DFT results

Formula, Space group, Case, Functional, Remark, Mean electron effective mass [electron masses], expt.
anti-K2NiF4-type Ca4P2O, -, +2.25% biaxial strain in the (110) plane, DFT-PBE, -, 0.29, -
In3GaTe4, I422, -, DFT-r2SCAN, -, 0.17, -
Ga4SeS3, P-6m2, -, rev-vdW-DF2, -, 0.16, -
LuYAl2O6, No. 123, -, DFT-r2SCAN, -, 0.47, -
CdZnW2O8, No. 3, +1.6% biaxial strain in the (100) plane, DFT-PBEsol, doubtful, 1.76, -
SnGeSi2O8, No. 44, -, DFT-PBE, -, 0.31, -
AlB3N3P, No. 25, at 3 GPa, PBE+D3(BJ), -, 0.39, -
Sn2GeSiO8, No. 47, +1% biaxial strain in the (100) plane, DFT-r2SCAN, -, 0.25, -
InGa2AlO6, No. 146, -2.4% biaxial strain in the (0001) plane, DFT-PBE, -, 0.26, -
Ga2CS, No. 156, -, PBE+D3, -, 0.15, -
InB7N8, No. 35, at 8 GPa, DFT (LDA), -, 0.73, -
BaPbZr2O6, No. 38, -, DFT-PBE, -, 0.64, -
Pb2AlNbO6, No. 123, -, DFT-PBE, doubtful, 0.43, -
CdZnS2, P3m1, +1.5% uniaxial strain along [1-100], WC, -, 0.13, -
Sn2PtS6, No. 164, -, GLLB-SC, -, 0.43, -
LaYO3 (lanthanum yttrium oxide), No. 156, +2% uniaxial strain along [0001], DFT-PBEsol, doubtful, 1.89, -
TiSi2O6, C2, "+2% uniaxial strain along [010], other dimensions held", DFT-r2SCAN, doubtful, 5.59, -
NaSbF6 (sodium hexafluoroantimonate), No. 225, -0.8% uniaxial strain along [110], RPBE, -, 0.97, -
SnSiO4, No. 216, -, DFT-r2SCAN, -, 0.50, -
Li2Si2O5, Ccc2, +3% biaxial strain in the (001) plane, PW91, -, 0.56, -
Sn3GeSi2N8, No. 6, -, PBEsol+D3, -, 0.24, -
PbCd5S2Se4, No. 8, -, GLLB-SC, -, 0.23, -
SrCaZr2O6, P4mm, -, DFT-r2SCAN, doubtful, 0.65, -
CuBiS2, No. 62, -, DFT-PBE, -, 0.44, -
LiAgCl2, No. 166, -, DFT-PBE, -, 0.39, -
TaSbO5, No. 107, at 2 GPa, DFT-r2SCAN, doubtful, 1.07, -
Mg3Zn2S5, I4/mmm, at 20 GPa, vdW-DF-cx, -, 0.33, -
SiO2 (silica), No. 46, -1% biaxial strain in the (001) plane, WC, -, 1.30, "SiO2 (amorphous): electron mass = 0.5 m_e (film, tunnelling effective mass, thermally grown thin oxide, Fowler-Nordheim tunnelling)"
HfSiO4 (hafnium silicate), No. 113, on the lattice of HfTiO4, DFT-PBE, -, 0.45, -
BaPbSn2O6, No. 123, -, TPSS, -, 0.24, -
SnWO5, Pm, -0.75% biaxial strain in the (001) plane, DFT-PBEsol, doubtful, 0.48, -
MgHg3Zn4S8, No. 6, +2.25% uniaxial strain along [100], DFT (LDA), -, 0.09, -